Computed values

the gas-phase oxidative addition MoHCp(CO)2 + SiH2Cl2 → MoH2(SiHCl2)Cp(CO)2 / PW6B95-D3(BJ)//ωB97X-D3(BJ) (remark: the same calculation in ωB97M-V missed its lab check on transition metals' reaction enthalpies; the bond is only partly broken in the product) / ΔrH(298 K): -164.2 kJ mol⁻¹
the gas-phase protolysis BF2CH3 + HF → BF3 + CH4 / ωB97M-V//ωB97X-D3(BJ) / ΔrH(298 K): -124.2 kJ mol⁻¹ / reaction free energy ΔG at 100 °C and 1 bar: -113.7 kJ mol⁻¹ / reaction free energy ΔG at 200 °C and 1 bar: -110.9 kJ mol⁻¹ / reaction free energy ΔG at 300 °C and 1 bar: -107.9 kJ mol⁻¹ / reaction free energy ΔG at 400 °C and 1 bar: -104.8 kJ mol⁻¹
reaction of SnCl₂ with HBr to form SnBrCl and HCl in the gas phase / CCSD(T)//ωB97X-D3(BJ) / ΔrH(298 K): -12.1 kJ mol⁻¹
the gas-phase ligand exchange CrO2Cl2 + SiH3N(CH3)2 → CrO2(N(CH3)2)Cl + SiH3Cl / r2SCAN-D4//ωB97X-D3(BJ) (remark: not checked against measurements) / ΔrH(298 K): -69.3 kJ mol⁻¹
gas-phase silylation Ir(Me-amd)(CO)2 + Si2H6 → Ir(SiH3)(CO)2 + SiH3N(C(CH3)(NCH3))(CH3), Me-amd: N,N'-dimethylacetamidinate / PW6B95-D3(BJ)//ωB97X-D3(BJ) (remark: not checked against measurements) / ΔrH(298 K): 59.5 kJ mol⁻¹
reaction of InCl₃ with HBr to form InBrCl₂ and HCl in the gas phase / CCSD(T)//ωB97X-D3(BJ) / ΔrH(298 K): -19.7 kJ mol⁻¹
vapor-phase conversion of IrCl₃ to Ir(CH₃CH(CH₃)O)Cl₂ by protonolysis with CH₃CH(CH₃)OH (byproduct HCl) / PW6B95-D3(BJ)//ωB97X-D3(BJ) (remark: the same calculation in ωB97M-V missed its lab check on transition metals' reaction enthalpies; strong spin-orbit coupling is left out) / ΔrH(298 K): 13.9 kJ mol⁻¹
gas-phase ligand-exchange reaction GaH(CH₃)₂ + SiH₄ → GaH₂(CH₃) + SiH₃CH₃ / ωB97M-V//ωB97X-D3(BJ) (remark: not checked against measurements) / ΔrH(298 K): -8.7 kJ mol⁻¹ / reaction free energy ΔG at 100 °C and 1 bar: -12.1 kJ mol⁻¹ / reaction free energy ΔG at 200 °C and 1 bar: -13.4 kJ mol⁻¹ / reaction free energy ΔG at 300 °C and 1 bar: -14.8 kJ mol⁻¹ / reaction free energy ΔG at 400 °C and 1 bar: -16.3 kJ mol⁻¹
bimolecular gas-phase abstraction step O + Al(CH₃)₂Cl → Al(CH₂)(CH₃)Cl + OH / PW6B95-D3(BJ)//ωB97X-D3(BJ) / ΔrH(298 K): -13.7 kJ mol⁻¹
gas-phase oxidative-addition pathway from RhCl(CO) + H₂S to RhH(SH)Cl(CO) / r2SCAN-D4//ωB97X-D3(BJ) (remark: the same calculation in ωB97M-V missed its lab check on transition metals' reaction enthalpies) / ΔrH(298 K): -143.5 kJ mol⁻¹
gas-phase protolysis Ta(N(CH3)2)5 + CH3CH(CH3)OH → Ta(CH3CH(CH3)O)(N(CH3)2)4 + HN(CH3)2 / PBE0-D3(BJ)//ωB97X-D3(BJ) (remark: the same calculation in ωB97M-V missed its lab check on transition metals' reaction enthalpies) / ΔrH(298 K): -64.2 kJ mol⁻¹
reaction of SiHCl₂NH₂ with NH₃ to form SiHCl(NH₂)₂ and HCl in the gas phase / r2SCAN-D4//ωB97X-D3(BJ) / ΔrH(298 K): 27.2 kJ mol⁻¹
gas-phase reaction Hf(CH3O)(MeCp)2(CH3) + cyclo[CH2SiH2CH2SiH2] → Hf(CH2SiH2CH2SiH2(cyclo[CHCHCHCHC(CH3)]))(CH3O)(MeCp)(CH3), second reactant: a molecular model of a carbosilane ring of two Si; surface modeled: a low-k organosilicate / r2SCAN-D4//ωB97X-D3(BJ) (remark: not checked against measurements) / ΔrH(298 K): 35.4 kJ mol⁻¹
the gas-phase ligand exchange Ti(CH3)3I + Al(CH3)3 → Ti(CH3)4 + Al(CH3)2I / CCSD(T)//ωB97X-D3(BJ) (remark: not checked against measurements) / ΔrH(298 K): 35.1 kJ mol⁻¹
reaction of Si(CH₃)₄ with PH₃ to form CH₃Si(CH₃)₂PH₂ and CH₄ in the gas phase / PW6B95-D3(BJ)//ωB97X-D3(BJ) / ΔrH(298 K): -25.7 kJ mol⁻¹
gas-phase oxygen transfer Ir(hfac)(CO) + N2O → IrO(hfac)(CO) + N2, hfac: hexafluoroacetylacetonate / ωB97M-V//ωB97X-D3(BJ) (remark: this method missed its lab check on transition metals' reaction enthalpies; strong spin-orbit coupling is left out) / ΔrH(298 K): -231.4 kJ mol⁻¹ / reaction free energy ΔG at 100 °C and 1 bar: -234.5 kJ mol⁻¹ / reaction free energy ΔG at 200 °C and 1 bar: -235.3 kJ mol⁻¹ / reaction free energy ΔG at 300 °C and 1 bar: -236.2 kJ mol⁻¹ / reaction free energy ΔG at 400 °C and 1 bar: -237.2 kJ mol⁻¹
vapor-phase conversion of ZrCl₄ to Zr(CH₃C(O)O)Cl₃ by protonolysis with CH₃C(O)OH (byproduct HCl) / CCSD(T)//ωB97X-D3(BJ) (remark: the same calculation in ωB97M-V missed its lab check on transition metals' reaction enthalpies) / ΔrH(298 K): -20.4 kJ mol⁻¹
insertion reaction WO₂Cl₂ + GeH₂ → WO₂(GeH₂Cl)Cl in the gas phase / ωB97M-V//ωB97X-D3(BJ) (remark: this method missed its lab check on transition metals' reaction enthalpies) / ΔrH(298 K): -122.7 kJ mol⁻¹ / reaction free energy ΔG at 100 °C and 1 bar: -68.9 kJ mol⁻¹ / reaction free energy ΔG at 200 °C and 1 bar: -53.5 kJ mol⁻¹ / reaction free energy ΔG at 300 °C and 1 bar: -38.2 kJ mol⁻¹ / reaction free energy ΔG at 400 °C and 1 bar: -22.8 kJ mol⁻¹
the gas-phase protolysis Si(OCH3)2(OH)2 + H2O → Si(OCH3)(OH)3 + CH3OH / PBE0-D3(BJ)//ωB97X-D3(BJ) / ΔrH(298 K): 2.4 kJ mol⁻¹
gas-phase reaction Mo(CO)5 + SiF(OH)(OSiH3)2 → MoH(OSiF(OSiH3)2)(CO)5, second reactant: a molecular model of a silanol beside a fluoride; surface modeled: silica / PBE0-D3(BJ)//ωB97X-D3(BJ) (remark: not checked against measurements; the path may end in a higher isomer of the product) / ΔrH(298 K): -7.0 kJ mol⁻¹
gas-phase oxidative addition Ru(CH3)Cp(CO) + H2O → RuH(CH3)Cp(OH)(CO) / ωB97M-V//ωB97X-D3(BJ) (remark: this method missed its lab check on transition metals' reaction enthalpies; the path may end in a higher isomer of the product) / ΔrH(298 K): 13.7 kJ mol⁻¹ / reaction free energy ΔG at 100 °C and 1 bar: 73.4 kJ mol⁻¹ / reaction free energy ΔG at 200 °C and 1 bar: 89.4 kJ mol⁻¹ / reaction free energy ΔG at 300 °C and 1 bar: 105.1 kJ mol⁻¹ / reaction free energy ΔG at 400 °C and 1 bar: 120.7 kJ mol⁻¹
gas-phase conversion of GaF₃ to Ga(SiCl₃)F₂ via silylation by Si₂Cl₆ with release of SiCl₃F / PW6B95-D3(BJ)//ωB97X-D3(BJ) (remark: not checked against measurements) / ΔrH(298 K): -95.7 kJ mol⁻¹
the gas-phase oxidative addition Ir(hfac)(CO)2 + CH3OH → IrH(CH3O)(hfac)(CO)2, hfac: hexafluoroacetylacetonate / PW6B95-D3(BJ)//ωB97X-D3(BJ) (remark: the same calculation in ωB97M-V missed its lab check on transition metals' reaction enthalpies) / ΔrH(298 K): 40.4 kJ mol⁻¹
vapor-phase conversion of PtF₆ to Pt(N(CH₃)₂)F₅ by protonolysis with HN(CH₃)₂ (byproduct HF) / PBE0-D3(BJ)//ωB97X-D3(BJ) (remark: the same calculation in ωB97M-V missed its lab check on transition metals' reaction enthalpies; spin-contaminated; a species has a lower, rearranged form; strong spin-orbit coupling is left out) / ΔrH(298 K): -307.2 kJ mol⁻¹